First-principles data

At the r2SCAN+rVV10 level, a Te2SO7(110) slab (Pmn21, #31) (O-terminated, with 2 O beneath) shows a surface energy of 0.59 J/m2.
At the HSE06 level, a random alloy of GaAs0.964N0.036 (F-43m) shows a calculated band gap of 1.08 eV.
At the r2SCAN level, the (01-12) surface of Co2Ir3 (R-3m) (ending in half a plane of Ir over Co, Ir and Ir) shows a tensile surface stress averaged over directions of 2.3 N/m.
According to r2SCAN, the (100) surface of Ti2Mn2CoIrSi2 (P-4m2) (ending in TiMnCoSi over TiMnIrSi, from the bulk band edges) has an ionization potential of 4.25 eV.
According to r2SCAN, a MgMn2Se3(010) slab (Immm, #71) (MgMn2Se3-terminated, with MgMn2Se3 beneath, from the bulk band edges) has an ionization potential of 4.77 eV.
According to r2SCAN+rVV10, InF (indium monofluoride) (Pbcm, #57) has a nearest neighbours (In–F) of 2.30 Å.
According to HSE06, a CaFe2O4-type BaGd2O4(100) slab (terminated by half a layer of Ba, with O beneath, from the bulk band edges) has an ionization potential of 4.02 eV.
According to r2SCAN+rVV10, a random alloy of Mo0.5W0.5Se2 (P63/mmc) has a mean nearest neighbour distances (Mo–Se) of 2.53 Å and a mean nearest neighbour distances (W–Se) of 2.53 Å.
At the HSE06 level, a Rb3NaTiO4(10-1) slab (P21/c, #14) (Na-terminated, with Rb beneath, from the bulk band edges) shows an electron affinity of -0.15 eV.
According to r2SCAN on a learned potential's paths, Cu diffusing interstitially in cubic antiperovskite manganese copper nitride (path: the easiest) has a migration barrier of 0.45 eV.
According to r2SCAN, a dilute P impurity in Ta5B6 (Cmmm, #65) (remark: it replaces B) has a heat of solution at saturation of 2.05 eV and a change of volume of 6.0 Å³ per solute atom.
At the r2SCAN+rVV10 level, an inverse perovskite potassium auride oxide(100) slab (KAu-terminated, with K2O beneath and, on the other side, K2O-terminated, with KAu beneath) shows a mean surface energy of 0.33 J/m² and a mean tensile surface stress averaged over directions of 0.3 N/m.
According to r2SCAN with HSE06 band edges, O vacancy in Li2Pt(IO3)6 (P3) (site 3d at 0.22 0.12 0.22, in equilibrium with the phases into which the crystal would decompose) (remark: further charges may be stable) has a formation energy with Fermi level in mid gap of 1.46 eV.
At the r2SCAN level, a monoclinic barium orthotitanate(011) slab (O-terminated, with O and Ba beneath) shows an outer atoms move out from slab middle (O) of -0.21 Å.
At the r2SCAN level, the (110) surface of Ag4SiO4 (P42/n) (ending in Ag over O) shows a surface energy of 0.66 J/m2.
At the r2SCAN level, Sr2Mn3As2O2 (I4/mmm, #139) shows a formation energy of -1.67 eV/atom.